Computed values

* orthorhombic Ga$_{6}$Fe$_{6}$Ti (Immm): r²SCAN bulk modulus B$_{0}$ 128 GPa
* rhombohedral C$_{6}$H$_{9}$AsO$_{6}$ (R3c): r²SCAN+rVV10 bulk modulus B$_{0}$ 12 GPa